DFT results

crystal, system, method, remark, thermochemical threshold energy at 0 K [eV]
"dissociative electron ionisation of an isolated Si(CF3)Cl3 molecule into Si(CF3)Cl2⁺, atomic chlorine and 2 outgoing electrons", -, ωB97M-V//ωB97X-D3(BJ), not checked against measurements, 12.94
gas-phase ion-pair formation e⁻ + Rh(thd)(CO) → Rh(CO)⁺ + thd⁻ + e⁻, "thd: 2,2,6,6-tetramethyl-3,5-heptanedionato", r2SCAN-D4//ωB97X-D3(BJ), not checked against measurements, 8.92
gas-phase dissociative ionization e⁻ + CoCl2(tmeda) → CoCl(tmeda) + Cl⁺ + 2 e⁻, tmeda: tetramethylethylenediamine, r2SCAN-D4//ωB97X-D3(BJ), not checked against measurements, 17.25
gas-phase dissociative ionization e⁻ + GaMeBr → GaMe⁺ + Br + 2 e⁻, -, ωB97M-V//ωB97X-D3(BJ), not checked against measurements, 10.06